Computed values

When monoclinic (P21/c) HfO2 (clamped to the polar phase's (011) plane at -2% biaxial strain, in its own lowest orientation) is calculated with DFT (r2SCAN) (remark: not checked against measurements), the shortest edge length of the pseudo-cubic unit cell is 5.126 Å, the bpc (apc ≤ bpc ≤ cpc) is 5.142 Å and the pseudocubic long-axis length is 5.384 Å.
We ran DFT (PBEsol) on monoclinic (P21/c) HfO2 with Gd on 12.5% and Ce on 6.25% of cation sites and compensating vacancies on 3.12% of O sites (cell and ions relaxed to zero stress, single Hf26Gd4Ce2O62 SQS cell) (remark: not checked against measurements) and found that its shortest edge length of the pseudo-cubic unit cell is 5.194 Å, its bpc (apc ≤ bpc ≤ cpc) is 5.206 Å and its pseudocubic long-axis length is 5.356 Å.
We ran r2SCAN+rVV10 on tetragonal (P42/nmc) ZrO2 with Y on 6.25% of the cation sites and compensating vacancies on 1.56% of the O sites (clamped to the polar phase's (001) plane at -1% biaxial strain, in its own lowest orientation, one quasi-random Zr30Y2O63 cell) (remark: not checked against measurements) and found that its shortest edge length of the pseudo-cubic unit cell is 5.026 Å, its bpc (apc ≤ bpc ≤ cpc) is 5.115 Å and its pseudocubic long-axis length is 5.228 Å.
When Hf0.5Zr0.5O2 with the monoclinic P21/c structure and dual cation substitution by Sc (12.5%) and Nb (12.5%) (cell and ions relaxed to zero stress, single Hf12Zr12Sc4Nb4O64 SQS cell) is calculated with r2SCAN+rVV10 (remark: not checked against measurements), the shortest edge length of the pseudo-cubic unit cell is 5.081 Å, the bpc (apc ≤ bpc ≤ cpc) is 5.182 Å and the pseudocubic long-axis length is 5.251 Å.
When P42/nmc-phase HfO2 whose cation sites are 6.25% Sr and whose O sites are 3.12% vacant, the vacancies compensating the dopant (coherent with the (111) plane of the polar phase at +2% biaxial strain, in its own most stable orientation, one SQS supercell (Hf30Sr2O62)) is calculated with DFT (PBEsol) (remark: not checked against measurements; the tetragonal cell is distorted, and is tetragonal only on average), the shortest edge length of the pseudo-cubic unit cell is 5.111 Å, the bpc (apc ≤ bpc ≤ cpc) is 5.112 Å and the pseudocubic long-axis length is 5.213 Å.
We ran DFT (LDA) on germanium-doped ZrO2, antipolar orthorhombic phase (Pbca), dopant concentration 6.25% of cation sites (coherent with the (111) plane of the polar phase at +2% biaxial strain, in its own most stable orientation, one SQS supercell (Zr30Ge2O64)) (remark: not checked against measurements) and found that its shortest edge length of the pseudo-cubic unit cell is 5.030 Å, its bpc (apc ≤ bpc ≤ cpc) is 5.048 Å and its pseudocubic long-axis length is 5.236 Å.
When cerium-doped Hf0.5Zr0.5O2, antipolar orthorhombic phase (Pbca), dopant concentration 6.25% of cation sites (coherent with the (111) plane of the polar phase at -3% biaxial strain, in its own most stable orientation, one SQS supercell (Hf15Zr15Ce2O64)) is calculated with DFT (r2SCAN) (remark: not checked against measurements), the shortest edge length of the pseudo-cubic unit cell is 5.010 Å, the bpc (apc ≤ bpc ≤ cpc) is 5.052 Å and the pseudocubic long-axis length is 5.209 Å.
When antipolar Pbca ZrO2 doped with 6.25 cat.% Si that successively fills adjacent cation planes perpendicular to the b axis of the polar phase (Zr30Si2O64 supercell, zero stress) is calculated with DFT (r2SCAN) (remark: not checked against measurements), the shortest edge length of the pseudo-cubic unit cell is 5.032 Å, the bpc (apc ≤ bpc ≤ cpc) is 5.092 Å and the pseudocubic long-axis length is 5.230 Å.
When orthorhombic antipolar HfO2 (space group No. 61, Pbca) containing indium on 3.12% and niobium on 3.12% of its cation sites (cell and ions relaxed to zero stress, single Hf30InNbO64 SQS cell) is calculated with DFT (PBEsol) (remark: not checked against measurements), the shortest edge length of the pseudo-cubic unit cell is 4.990 Å, the bpc (apc ≤ bpc ≤ cpc) is 5.047 Å and the pseudocubic long-axis length is 5.217 Å.
We ran DFT (PBEsol) on antipolar Pbca Hf0.5Zr0.5O2 co-doped with 6.25% Al and 6.25% Y on the cation sublattice and charge-compensated by 3.12% vacancies on the O sublattice (cell and ions relaxed to zero stress, single Hf14Zr14Al2Y2O62 SQS cell) (remark: not checked against measurements) and found that its shortest edge length of the pseudo-cubic unit cell is 5.031 Å, its bpc (apc ≤ bpc ≤ cpc) is 5.061 Å and its pseudocubic long-axis length is 5.196 Å.
We ran DFT (PBEsol) on a Pbcn-phase HfO2 supercell with substitutional doping of 3.12 V per 100 cations and 1.56 N per 100 anions (cell and ions relaxed to zero stress, single Hf31VO63N SQS cell) (remark: not checked against measurements) and found that its shortest edge length of the pseudo-cubic unit cell is 4.894 Å, its bpc (apc ≤ bpc ≤ cpc) is 5.183 Å and its pseudocubic long-axis length is 5.710 Å.
When monoclinic (P21/c) Hf0.5Zr0.5O2 with Y on 12.5% of the cation sites, Ti on 6.25% of the cation sites and compensating vacancies on 3.12% of the O sites (stress-free, one quasi-random Hf13Zr13Y4Ti2O62 cell) is calculated with DFT (LDA) (remark: not checked against measurements), the shortest edge length of the pseudo-cubic unit cell is 5.109 Å, the bpc (apc ≤ bpc ≤ cpc) is 5.176 Å and the pseudocubic long-axis length is 5.219 Å.
When tetragonal Hf0.5Zr0.5O2 in P42/nmc with Si at 3.12% of the cation sites and uncompensated O vacancies at 3.12% of the O sites (cell and ions relaxed to zero stress, single Zr16Hf15SiO62 SQS cell) is calculated with r2SCAN+rVV10 (remark: not checked against measurements), the shortest edge length of the pseudo-cubic unit cell is 5.049 Å, the bpc (apc ≤ bpc ≤ cpc) is 5.056 Å and the pseudocubic long-axis length is 5.169 Å.
When P42/nmc-phase ZrO2 whose cation sites are 6.25% La and whose O sites are 1.56% vacant, the vacancies compensating the dopant (coherent with the (001) plane of the polar phase at -3% biaxial strain, in its own most stable orientation, one SQS supercell (Zr30La2O63)) is calculated with DFT (r2SCAN) (remark: not checked against measurements), the shortest edge length of the pseudo-cubic unit cell is 4.946 Å, the bpc (apc ≤ bpc ≤ cpc) is 5.157 Å and the pseudocubic long-axis length is 5.315 Å.
We ran DFT (LDA) on tetragonal (P42/nmc) ZrO2 with C on 3.12% of the cation sites (stress-free, one quasi-random Zr31CO64 cell) (remark: not checked against measurements) and found that its shortest edge length of the pseudo-cubic unit cell is 5.036 Å, its bpc (apc ≤ bpc ≤ cpc) is 5.037 Å and its pseudocubic long-axis length is 5.099 Å.
When monoclinic (P21/c) HfO2 with Al on 6.25% of the cation sites and compensating vacancies on 1.56% of the O sites (clamped to the polar phase's (001) plane at 0% biaxial strain, in its own lowest orientation, one quasi-random Hf30Al2O63 cell) is calculated with r2SCAN+rVV10 (remark: not checked against measurements), the shortest edge length of the pseudo-cubic unit cell is 4.998 Å, the bpc (apc ≤ bpc ≤ cpc) is 5.223 Å and the pseudocubic long-axis length is 5.241 Å.